Simulation summary

crystal; symmetry; case; functional; remark; result
InP (indium phosphide); -; pair made of In-site Sn and a P vacancy, charge +2, atom: Sn with 3 P at 2.60 to 2.61 Å, part of the defect; HSE06 ΔSCF on r2SCAN geometries; "such values missed their lab check, which had only other elements; one k-point can split like atoms by about 0.3 eV"; Sn 3d core-level shift with respect to Sn_In in the +1 charge state -0.50 eV
N/Ti5Si3(0001) adlayer system with atomic N on the mixed Si/Ti termination; -; 1.44 nm² surface supercell; r2SCAN+rVV10//rev-vdW-DF2; "not checked against measurements; the surface itself rearranges; a forced packing, past saturation; run without spin, with rev-vdW-DF2's change with spin added; the program warned about an electronic state"; average formation energy per adsorbate at a coverage of 20.1 nm⁻², relative to gas-phase N2 -1.55 eV
Re diffusion along the Σ9 (114)[1-10] symmetric tilt grain boundary in bcc Mo; -; -; DFT-PBEsol; the same calculation in r2SCAN missed its lab check; "total activation energy for diffusion along [1-10] 2.62 eV; total activation energy for diffusion along [22-1] 2.74 eV; change in diffusion activation energy from bulk to boundary (direction of lowest activation energy) -1.70 eV; Qgb,min − Q_bulk + E_seg -2.23 eV"
4H-SiC; P63mc; As on Si's site next to Mg on Si's site, 4H polytype, charge -1, on the Si site with 4 C at 1.88 to 1.89 Å, atom: C with 2 Si at 1.83 to 1.84 Å, 1 As at 1.85 Å and 1 Mg at 2.09 Å, 1.8 Å from the defect; DFT-r2SCAN; -; "ground-state Bader charge of C -2.22 e; Δq_Bader(C) relative to the pristine bulk 0.51 e"
CH3CHNCH3 on a NiSi(010) surface terminated by both Ni and Si atoms (indexed with b < a < c); -; -; rev-vdW-DF2; -; "ΔZPE_ads 0.07 eV; total net Bader charge summed over the adsorbate atoms -1.24 e; Δφ on adsorption at 1.16 nm² per adsorbate -0.63 eV; highest harmonic vibrational frequency of the adsorbate 2999 1/cm"
clean GaAs(001) with the c(4×4)β reconstruction; -; reaction Te(C2H5)2(g) → TeC2H5* + C2H5* (dissociative adsorption) at the two atoms of one dimer (bare As and bare As), dimer in the middle position of its block, in-plane cell area 1.28 nm²; HSE06-D3(BJ)//r2SCAN+rVV10; r2SCAN+rVV10 missed its lab check on barriers; "Ea from the adsorbed state 2.02 eV; relative energy of the transition state (zero = separated reactants) 1.11 eV; barrier for the reverse reaction 1.52 eV; Ea,overall (largest energy increase from any state to a later one) 2.02 eV"
amorphous In-Ga-Zn oxide (In:Ga:Zn = 3:2:1); -; "In atom (bonded to 5 O; 3.96 Å from the defect) at an O vacancy holding one H (charge -1; as H on metal; the missing O was bonded to 1 In, 1 Ga and 1 Zn; nearest metals Zn at 1.9 Å, Ga at 1.9 Å, In at 2.2 Å, Ga at 3.2 Å and In at 3.7 Å)"; DFT-r2SCAN; "not checked against measurements; a learned potential made the glass; metals trap two of the electrons, and in HSE06 such forms are almost never as stable as charge +1; without the cell's charged background, about 0.2 eV higher per unit of positive charge; with the core hole its sign may differ"; "initial-state contribution to the In 1s binding energy shift from the average over In atoms in the defect-free film 0.17 eV; initial-state In 1s core-level shift (CLS) from the same atom's binding energy in the pristine structure 0.10 eV"
Si(111) with an overlayer of SiO2; -; "Si atom (bonded to 3 O at 1.61 to 1.63 Å and 1 Si at 2.33 Å; 1.2 Å from the defect's centre; 2.3 Å into the amorphous SiO2 from the interface) at an O vacancy (charge 0; 2.5 Å into the amorphous SiO2 from the interface) in a stack"; HSE06 ΔSCF; "atoms' shifts narrowly missed their lab check; one small model of the interface; the frozen core made Si's shifts 12% too large in test molecules"; Si 2p core-level shift (CLS) referenced to the same atom in the defect-free cell -0.69 eV
MoO2Cl2 on clean GaP(110); -; associative (non-dissociative) adsorption at 0.80 nm⁻²; ωB97M-V//r2SCAN+rVV10; the same calculation in r2SCAN+rVV10 missed its lab check; E_slab+ads − E_slab − E_ads,free -1.51 eV
α-In2Se3-type GaInSe2Te monolayer, atomic planes Se/Ga/Te/In/Se from bottom to top; -; polar start, lower cation fourfold and upper cation sixfold coordinated, relaxed; DFT-r2SCAN; "not checked against measurements; rough, as the gap is nearly or fully closed; another form is lower than the polar one"; "vacuum-aligned VBM (upper-side vacuum) -5.643 eV; CB edge position vs. top vacuum level -5.652 eV"
fluorine-passivated Si(100)-2×1 surface with one fluorine atom on each dimer atom; -; "etch step (*Si)2(*SiF)SiF → the surface without it + SiF2(g) (SiF2 leaving, with its neighbour's F; biaxially strained by +2%), 1.23 nm² supercell"; RPBE//r2SCAN+rVV10; "r2SCAN+rVV10 missed its lab check on desorption; for the first to leave a perfect terrace"; "energy change on reaction to the separated products 4.20 eV; desorption energy of the gas-phase product -0.11 eV"
vacuum-separated ZrO2 (001) slab containing 6 cation planes and constructed from the non-centrosymmetric orthorhombic structure (space group Pca2_1); -; polar axis c, 1 by 2 cell, positive face plus 2 OH⁻, negative face plus 2 H⁺, Sn for Zr (1) per 53 Å² cell, middle-layer dopants; r2SCAN+rVV10; not checked against measurements; solution energy (taking up rutile SnO2 and giving off monoclinic ZrO2) 0.412 eV per Sn
Ti-doped polar orthorhombic ZrO2 (Pca2₁) with Ti on 12.5% of cation sites; -; uniform switching through the tetragonal structure, (111) film, ε_biax = 0%, one quasirandom Zr28Ti4O64 cell; DFT-PBEsol; not checked against measurements; "polarization reversal barrier 37.4 meV per formula unit; end-point energy difference of the switching path (final minus initial) at fixed dopant arrangement 3.2 meV per formula unit; Ps = ΔP/2 along the c axis 53.5 μC/cm²"
fluorite ceria; -; interstitial Ar atom; DFT-HSE06; "the carriers may be the host's own; r2SCAN misplaces the host's 4f levels; a lower state may be missing; the guest may have taken a host atom's site; the host's gap may be too narrow; this method missed its lab check"; "(2+/0) level relative to the valence band maximum 0.48 eV; (2+/0) level's depth below the conduction band minimum 3.15 eV"
amorphous In2O3; -; In atom (bonded to 6 O at 2.05 to 2.36 Å), sample 6, generated by quenching, no defect introduced; DFT-r2SCAN; "such values missed their lab check, which had only other elements; a learned potential made the glass"; "quadrupole coupling constant C_Q of ¹¹⁵In 211 MHz; asymmetry parameter of the nuclear quadrupole interaction 0.38"
an O vacancy near the interface of Al2O3/SiO2 on Si(001); -; 2.6 Å into the amorphous SiO2 from interface 4, the lower (001) face of Si against SiO2, at a site bonded to 2 Si, Fermi level at the VBM of Si, against O2 molecules; HISS; "one site in one model; not checked against measurements"; E_f (q = 0) 5.92 eV